Calculated properties

PBEsol predicts that Sn2HgO2Cl2 (space group C2/m) has a Debye temperature from elastic constants of 167.7 K.
MACE-MPA-0 (machine-learned potential) gives In2HfSiO7 (space group Cm) a Debye temperature from elastic constants of 366.8 K.
SevenNet-0+D3(BJ) (machine-learned potential) gives Na5HCl2F2 (space group C2/m) a Debye temperature from elastic constants of 379.9 K.
PBEsol gives intermetallic Sr2Pd2Bi3 (space group C2/m) a Debye temperature from elastic constants of 159.6 K.
r2SCAN predicts that NiCoPdPt3Si6 (space group Pm) has a Debye temperature from elastic constants of 392.4 K.
PBEsol gives intermetallic Mg4La2PtPd (space group Amm2) a Debye temperature from elastic constants of 254.0 K.
r2SCAN predicts that intermetallic BaIn3Bi2 (space group C2/m) has a Debye temperature from elastic constants of 123.8 K.
r2SCAN gives the calcium magnesium sulfide Ca4MgS5 (space group Immm) a Debye temperature from elastic constants of 482.4 K.
PBEsol gives PbSi2Ge3 (space group C2221) a Debye temperature from elastic constants of 314.7 K.
PBEsol predicts that BaPbHgO2Br2 (space group Cm) has a Debye temperature from elastic constants of 164.4 K.
PET-OMAD-S (machine-learned potential) predicts that the barium indium selenide Ba2InSe4 (space group P21/m) has a Debye temperature from elastic constants of 175.2 K.
r2SCAN gives Al2GaRhSc3Ge2 (space group Amm2) a Debye temperature from elastic constants of 489.6 K.
PBEsol predicts that the hafnium zirconium iridium nitride Hf2ZrIrN (space group Cmcm) has a Debye temperature from elastic constants of 342.1 K.
r2SCAN gives CsRb3Br4F4 (space group Amm2) a Debye temperature from elastic constants of 159.6 K.
PBEsol predicts that Ti3Mo5 (space group C2/m) has a Debye temperature from elastic constants of 366.2 K.
PBEsol predicts that Ge3C (space group R-3m) has a Debye temperature from elastic constants of 399.8 K.